Simulation summary

Compound & Symmetry & System & Functional & Distance between Ru and its nearest neighbor Se in the +2 charge state [Å] & off-center distance of the Ru dopant, charge state +2 [Å] & Distance between Ru and its nearest neighbor Se in the +1 charge state [Å] & off-center distance of the Ru dopant, charge state +1 [Å] & Distance between Ru and its nearest neighbor Se in the 0 charge state [Å] & off-center distance of the Ru dopant, charge state 0 [Å] \\
\hline
MgZn7Se8 & F-43m & Ru on Zn's site, an ordered alloy, on the 4b site with 4 Se neighbours at a mean 2.47 Å & DFT-HSE06 & 2.36 & 0.04 & 2.40 & 0.06 & 2.54 & 0.02 \\